First-principles data

With DFT (r2SCAN), we obtain for Ti2NbGe6 (C222) a zz component of the Ti electric-field-gradient tensor in its principal axis system of 0.79 ×10²¹ V/m², an EFG asymmetry (Ti) of 0.71, a modulus of the titanium nuclear quadrupole coupling e²Qq/h of 4.74 MHz, a highest-frequency Ti NQR line of 0.961 MHz, a zz component of the Nb electric-field-gradient tensor in its principal axis system of -1.27 ×10²¹ V/m² and an EFG asymmetry (Nb) of 0.11. With DFT (r2SCAN), we obtain for TiMn2B2 (I4/mmm) a zz component of the Ti electric-field-gradient tensor in its principal axis system of -3.98 ×10²¹ V/m², an EFG asymmetry (Ti) of 0.00, a modulus of the titanium nuclear quadrupole coupling e²Qq/h of 23.8 MHz, a highest-frequency Ti NQR line of 5.10 MHz, a zz component of the Mn electric-field-gradient tensor in its principal axis system of 4.46 ×10²¹ V/m² and an EFG asymmetry (Mn) of 0.00.